Simulation summary

Task: estimate the rev-vdW-DF2 result for Ru(C6H6)(chd) adsorbed on Ru(0001) precovered with 7.5 O per nm² (1.59 nm² cell, chd: 1,3-cyclohexadiene).
Answer: shortest bond from adsorbate C to surface Ru 2.27 Å, longest Ru-C bond length within the adsorbate 2.31 Å and longest C-C bond length within the adsorbate 1.54 Å